r2SCAN+rVV10 run on freestanding ZrO2 membrane with (011) faces and 8 cation layers, derived from the monoclinic P21/c polymorph, 1 NH3 adsorbed on each surface per 38 Å² cell (remark: not checked against measurements; sensitive to the arrangement of H; the k-mesh can miss a band edge) finished: electron affinity from the bulk CBM, averaged over both surfaces = 1.96 eV
r2SCAN+rVV10 run on free-standing (100) slab of polar orthorhombic (Pca21) HfO2 with 6 cation layers, polar direction c, strained -3% along both in-plane directions, no surface passivation (remark: not checked against measurements; the k-mesh can miss a band edge) finished: electron affinity from the bulk CBM, averaged over both surfaces = 3.32 eV
one-shot HSE06 on r2SCAN+rVV10 orbitals and geometries run on a free-standing (201) film of 5 cation layers cut from antipolar orthorhombic (Pbca) Hf0.5Zr0.5O2, indexed on a 10.0 × 5.2 × 5.1 Å cell, Hf and Zr in alternate planes, bare (remark: not checked against measurements; it may have no barrier to the lower form; only metastable; the k-mesh can miss a band edge) finished: electron affinity χ referenced to the bulk CBM on the side with the higher vacuum level = 2.13 eV, electron affinity (EA) based on the bulk conduction band edge, on the side where the vacuum level is lower = 1.79 eV